Computed values

Within DFT-LDA, TaPtSe2Te2 in No. 164 is found to have a D(E) averaged from about 0.4 eV below to about 0.4 eV above E_F of 0.401 states/eV per atom. NbCr in No. 221 was studied in r2SCAN+rVV10, where its D(E) averaged from about 0.4 eV below to about 0.4 eV above E_F equals 1.014 states/eV per atom. Zr2Sn in No. 194 was studied in HSE06 hybrid DFT, where its D(E) averaged from about 0.4 eV below to about 0.4 eV above E_F equals 0.387 states/eV per atom. Within r2SCAN+rVV10, La3Cu2BiO8 in No. 99 (remark: doubtful) is found to have a D(E) averaged from about 0.4 eV below to about 0.4 eV above E_F of 0.177 states/eV per atom. A neutral carbon-site vacancy (V_C) (site 2 of 2) in Hf6ZrC3N4 in No. 12 (42-atom supercell) was studied in r2SCAN+SOC, where its D(E) averaged from about 0.4 eV below to about 0.4 eV above E_F equals 0.231 states/eV per atom. A neutral Ir vacancy (8-fold site) in Y5Ir4In in P4/mmm (40-atom cell) was studied in r2SCAN+SOC, where its D(E) averaged from about 0.4 eV below to about 0.4 eV above E_F equals 0.469 states/eV per atom. Within HSE06 hybrid DFT, Al substituting for Fe (site 3 of 3) in Fe3Co5Pd2 in P3m1 (16.7% Al) (remark: doubtful: the cell isn't fully relaxed) is found to have a D(E) averaged from about 0.4 eV below to about 0.4 eV above E_F of 0.356 states/eV per atom, a spin polarization P close to the Fermi level of -36.57 %, a net μ_spin per cell of 37.19 Bohr magnetons and a largest local spin magnetic moment μ_spin of 3.425 Bohr magnetons. The neutral lanthanum self-interstitial (La_i) in La2NiAg in No. 11 (32-atom supercell) was studied in SG4, where its D(E) averaged from about 0.4 eV below to about 0.4 eV above E_F equals 0.918 states/eV per atom.